Calculated properties

1. thermal ALD of NiSi on Ni/Si-terminated NiSi(111) from Ni(iPr-amd)2, then SiCl4, then H2, doses: 10 Pa for 2 s then 100 Pa for 10 s then 100 Pa for 10 s, with 5 s purges, iPr-amd: N,N'-diisopropylacetamidinate: a mean-field microkinetic model on optB88-vdW//rev-vdW-DF2 (worse than guessing on published processes) (remark: this model missed its lab check; growth from the precursor alone may be false; the precursor already loosens a ligand as it lands; the model has no sink for the precursor's carbon, so any that stays limits growth; no growth of NiSi, with solid C favoured; that may be false, as this functional puts deposition too far uphill) net Ni atom uptake per ALD cycle at 100 °C 0.0082 atoms/nm², net Ni atom uptake per ALD cycle at 300 °C 0.028 atoms/nm²